- Cl4 Rb2 Ti1 [#15]: r2SCAN+U (remark: the magnetic order is undecided) largest atomic moment 1.60 μB, magnetisation 0.00 T, lead of parallel spins over the best other order 0.0 meV per magnetic atom
- In1 Mo3 O6 [#8]: r²SCAN largest atomic moment 0.50 μB, magnetisation 0.00 T, lead of parallel spins over the best other order -3.5 meV per magnetic atom